Calculated properties

Formula & System & Theory & Remark & C_Q(²H) [MHz] & Quadrupole asymmetry parameter η \\
\hline
amorphous ternary oxide containing gallium and zinc in a mole ratio of 2 to 1 & H atom (neighbours Ga at 1.59 Å (which has 3 O), Zn at 1.92 Å (4 O); nearest O at 2.52 and 2.72 Å) at an O vacancy holding two H (charge +2; as one H on metal and a hydroxyl; the missing O was bonded to 2 Ga and 1 Zn; nearest metals Ga at 1.7 Å, Zn at 2.0 Å, Ga at 2.5 Å, Zn at 2.9 Å and Ga at 3.1 Å) & HSE06 on r²SCAN geometries & such values missed their lab check, which had only other elements; a learned potential made the glass; includes a lasting rearrangement of the glass & 0.074 & 0.28 \\
amorphous mixed oxide of indium, gallium and zinc in the atomic proportions 1:1:2 & H atom (neighbours In at 1.80 Å (which has 4 O), Zn at 1.97 Å (4 O); nearest O at 2.50 and 2.63 Å) at an O vacancy holding two H (charge 0; as two H on metals; the missing O was bonded to 1 In, 1 Ga and 2 Zn; nearest metals In at 2.1 Å, Zn at 2.1 Å, Zn at 2.1 Å, Ga at 2.5 Å and Zn at 3.4 Å) & LAK on r²SCAN geometries & such values missed their lab check, which had only other elements; a learned potential made the glass & 0.059 & 0.07 \\
melt-quenched amorphous InGaZnO$_4$ (quench rate 270 K/ps) & H atom (neighbours Zn at 1.55 Å (which has 2 O), Zn at 1.88 Å (4 O); nearest O at 2.43 and 2.64 Å) at an O vacancy with one H 2.1 Å away (charge -1; as H on metal; the missing O was bonded to 1 Ga and 3 Zn; the metals nearest to the vacant site are Ga at 1.7 Å, Zn at 1.8 Å, Zn at 2.0 Å, Zn at 2.6 Å and Zn at 2.7 Å) & r2SCAN meta-GGA & such values missed their lab check, which had only other elements; a learned potential made the glass; it may ionize in a larger cell; metals trap two of the electrons, and in HSE06 such forms are almost never as stable as charge +1; includes a lasting rearrangement of the glass & 0.092 & 0.02 \\
amorphous ternary oxide containing indium and zinc in a mole ratio of 1 to 5 & H atom (neighbours Zn at 1.71 Å (which has 3 O), Zn at 1.74 Å (3 O), Zn at 1.75 Å (3 O); nearest O at 2.47 and 2.60 Å) at interstitial H (charge -1; as H on metal; nearest metals Zn at 1.7 Å, Zn at 1.7 Å, Zn at 1.7 Å, Zn at 3.3 Å and Zn at 3.4 Å) & LAK on r²SCAN geometries & such values missed their lab check, which had only other elements; a learned potential made the glass; usually not the lowest form at this charge & -0.055 & 0.82 \\
amorphous ternary oxide containing indium and zinc in a mole ratio of 2 to 1 & H atom (of a hydroxyl; nearest O at 1.027 and 1.55 Å; its O has In at 2.20 Å (which has 5 O), In at 2.32 Å (6 O), In at 2.41 Å (6 O)) at an O vacancy holding two H (charge +2; as one H on metal and a hydroxyl; the missing O was bonded to 2 In and 2 Zn; nearest metals Zn at 2.2 Å, In at 2.2 Å, Zn at 2.3 Å, In at 2.6 Å and In at 2.9 Å) & HSE06 on r²SCAN geometries & such values missed their lab check, which had only other elements; a learned potential made the glass; includes a lasting rearrangement of the glass & 0.139 & 0.10 \\
amorphous ternary oxide containing indium and zinc in a mole ratio of 1 to 3 & H atom (neighbours Zn at 1.58 Å (which has 2 O), Zn at 2.07 Å (5 O); nearest O at 2.47 and 2.55 Å) at an O vacancy holding one H (charge -1; as H on metal; the missing O was bonded to 1 In and 3 Zn; nearest metals Zn at 1.3 Å, In at 2.0 Å, Zn at 2.1 Å, Zn at 2.3 Å and Zn at 3.1 Å) & LAK on r²SCAN geometries & such values missed their lab check, which had only other elements; a learned potential made the glass; it may ionize in a larger cell; metals trap two of the electrons, and in HSE06 such forms are almost never as stable as charge +1 & 0.060 & 0.12 \\
amorphous In-Ga oxide (In:Ga = 1:2) & H atom (neighbours Ga at 1.59 Å (which has 3 O), Ga at 2.03 Å (4 O); nearest O at 2.39 and 2.66 Å) at an O vacancy holding one H (charge +1; as H on metal; the missing O was bonded to 3 Ga; nearest metals Ga at 1.9 Å, Ga at 1.9 Å, Ga at 2.6 Å, In at 3.2 Å and Ga at 3.3 Å) & HSE06 on r²SCAN geometries & such values missed their lab check, which had only other elements; a learned potential made the glass & 0.083 & 0.12 \\